First-principles data

Calculations on tetragonal platinum digermanide (PtGe2) [No. 139] with LDA yield a density of states within about 0.2 eV of the Fermi energy of 0.562 states/eV per atom and a ⟨v_F⟩ of 6.157 10⁵ m/s.

Measurements on unstrained SiC (4H, P63mc) find a band gap of 3.3 eV (approximate). Calculations on orthorhombic silicon carbide (SiC) [No. 44] (with the lattice vectors of GeC) with r2SCAN+rVV10 yield a calculated electronic band gap of 0.0 eV.

With LDA, we obtain for GeSi2O6 [C222] (+2% biaxial strain in the (100) plane, other dimensions held) a calculated electronic band gap of 4.1 eV.

With PBE, we obtain for an atomically thin sheet of TiSeTe (with the lattice vectors of MoSeTe) a density of states within about 0.2 eV of the Fermi energy of 0.767 states/eV per atom.

With LDA (VWN), we obtain for monoclinic CoPd3Ni2 intermetallic [No. 12] (-4.5% uniaxial deformation along [001]) a calculated electronic band gap of 0.0 eV.

Calculations on CoPd2NiGe4 [Pm] (at 6 GPa) with LDA yield a density of states within about 0.2 eV of the Fermi energy of 0.298 states/eV per atom.

In experiments on LuCrO3 (orthorhombic perovskite, Pnma) at ambient pressure, the ordered moment is 2.5 μB (for Cr, neutron diffraction). Calculations on orthorhombic lutetium chromite (at 9 gigapascals) with PBE0 (remark: not the ground state) yield a maximum site-projected spin moment of 2.382 Bohr magnetons.

Calculations on hexagonal Au3Ag3In2 intermetallic [No. 187] with PET-OMat-S (machine-learned potential) yield an elastic constant C44 of 25.41 GPa.

Calculations on ZrCu3O4 [P2/m] (at 1.5 GPa) with PBEsol yield a density of states within about 0.2 eV of the Fermi energy of 0.455 states/eV per atom, a spin polarisation of the electronic states near the Fermi level of -57.13 % and a maximum site-projected spin moment of 0.471 Bohr magnetons.

Calculations on Ni4MnAl3 [Im-3m] with PBE yield a magnetization M of 0.5 Bohr magnetons per atom.

With LDA, we obtain for hexagonal NbZrS2Te2 [No. 187] a density of states within about 0.2 eV of the Fermi energy of 0.870 states/eV per atom.

With PBE+U, we obtain for monoclinic NaAlV3O8 (sodium aluminum vanadium oxide) [No. 8] a ΔE_f of -2.6 eV/atom.